DFT results

amorphous InGaZnO4, Ga atom (bonded to 4 O; 2.87 Å from the defect) at interstitial H (charge -1; as H on metal; nearest metals In at 1.7 Å, Ga at 1.9 Å, Ga at 2.9 Å, In at 3.4 Å and In at 3.5 Å)
functional: r²SCAN
remark: not checked against measurements; a learned potential made the glass; usually not the lowest form at this charge; without the cell's charged background, about 0.2 eV higher per unit of positive charge; with the core hole its sign may differ
initial-state chemical shift of the Ga 1s binding energy from its mean in the defect-free film: 0.04 eV
Ga 1s binding energy shift in the initial-state approximation, relative to the same atom without the defect: -0.28 eV